Computed values

| crystal | symmetry | theory | E_f [eV/atom] | experiment |
|---|---|---|---|---|
| Na2SnS3 | C2/m, no. 12 | r²SCAN | -1.04 | - |
| LiLaNi | Pnma | r²SCAN | -0.11 | - |
| CaSb2O4 | Pbcm, no. 57 | r²SCAN | -2.02 | - |
| In2O3 | R-3m, no. 166 | r²SCAN+rVV10 | -1.68 | In2O3 (cubic, Ia-3): formation enthalpy = -925.79 kJ/mol (298.15 K) |
| KScO2 | R-3m, no. 166 | HSE06 | -2.86 | - |
| Ta4SiTe4 | P4/m, no. 83 | r²SCAN+rVV10 | -0.56 | - |
| MoO3 | R-3, no. 148 | r²SCAN+U | -1.90 | MoO3 (orthorhombic, Pnma): formation enthalpy = -745 kJ/mol, or -1.93 eV/atom (298 K) |
| PdHf18Sn5O48 | C2 | B3LYP | -3.19 | - |
| Li4Sr2YAlSiN6 | Cm, no. 8 | r²SCAN | -1.10 | - |
| SrRuO3 | Pnma | r²SCAN | -2.02 | - |
| Ba7Ru8O32 | P-4, no. 81 | r²SCAN | -1.68 | - |
| YSi | Cmcm, no. 63 | r²SCAN | -0.87 | - |
| Ca4MgNi | F-43m, no. 216 | r²SCAN | -0.04 | - |
| Mg10Cd4SnTe16 | Pma2 | r²SCAN+rVV10 | -0.80 | - |
| Ta4Co5Sb5 | I-4, no. 82 | r²SCAN | -0.31 | - |
| Hf6TiN8 | P-1 | r²SCAN | -1.89 | - |
| Zr28Ti8In8Pb5SnC20Bi6Te | Cm | PBEsol | -0.71 | - |
| KY3Hf4Sb2Te2O24 | P-3, no. 147 | r²SCAN | -2.71 | - |
| Pb6Zr15N10 | P-3m1, no. 164 | r²SCAN | -1.32 | - |
| MgPd4 | I4/m, no. 87 | r²SCAN | -0.39 | - |
| In5Zr5Nb4N6 | P3m1, no. 156 | r²SCAN | -0.98 | - |
| Te3S2O15 | C2/c, no. 15 | r²SCAN+D4 | -1.04 | - |
| ZnP2 | P41212, no. 92 | r²SCAN+rVV10 | -0.31 | formation enthalpy = -0.3513 eV/atom (tetragonal, 298 K) |
| GdB3O6 | R3, no. 146 | r²SCAN | -2.90 | - |